Computed values

* TaFeSi in Pnma: DFT (r2SCAN) net magnetic moment μ 0.00 Bohr magnetons per atom
* ReGe$_2$ in C2/m: DFT (r2SCAN) net magnetic moment μ 0.00 Bohr magnetons per atom
* CaCdGe in P$\bar{6}$2m: DFT (r2SCAN) net magnetic moment μ 0.00 Bohr magnetons per atom
* Ag$_3$TaSe$_4$ in P$\bar{4}$3m: r2SCAN+rVV10 net magnetic moment μ 0.00 Bohr magnetons per atom
* Ag$_2$HgGeSe$_4$ in I$\bar{4}$2m: hybrid DFT (HSE06) net magnetic moment μ 0.00 Bohr magnetons per atom
* La$_3$Al$_2$ in P4$_2$/mnm: DFT (r2SCAN) (remark: the magnetic order is undecided) net magnetic moment μ 0.00 Bohr magnetons per atom
* ilmenite-type ZnTiO3 in R-3: PBE0 net magnetic moment μ 0.00 Bohr magnetons per atom
* LaGaTe$_2$ in P2$_1$/m: r2SCANh net magnetic moment μ 0.00 Bohr magnetons per atom
* ordered Mg$_{0.5}$Cd$_{0.25}$Zn$_{0.25}$S in I$\bar{4}$2m: DFT (r2SCAN) net magnetic moment μ 0.00 Bohr magnetons per atom
* Ni4Zn3Ge in I4/mmm: DFT (r2SCAN) net magnetic moment μ 0.00 Bohr magnetons per atom
* ZrCo$_2$Si$_2$ in I4/mmm: DFT (PBEsol) net magnetic moment μ 0.00 Bohr magnetons per atom
* Sc$_2$TaCo$_3$ in Cmmm: DFT (r2SCAN) net magnetic moment μ 0.36 Bohr magnetons per atom
* AgRu2V3O12 in P-1: r2SCAN+U net magnetic moment μ 0.00 Bohr magnetons per atom
* Y2Pt2O7 in Fd-3m: hybrid DFT (HSE06) net magnetic moment μ 0.00 Bohr magnetons per atom
* LaSBr (lanthanum sulfobromide) in Pbca: HSE06+D3 net magnetic moment μ 0.00 Bohr magnetons per atom
* Mg4Te3Se in Pmn21: DFT (r2SCAN) net magnetic moment μ 0.00 Bohr magnetons per atom